Simulation summary

## Cl-decorated Σ3(112)/[1-10] STGB in fcc-Rh, boundary loaded with 1.41 solute atoms per nm²
DFT (PBEsol) results
remark: the same calculation in r2SCAN missed its lab check
segregation energy from its most stable site in bulk Rh (negative if bound) (most stable site): -1.12 eV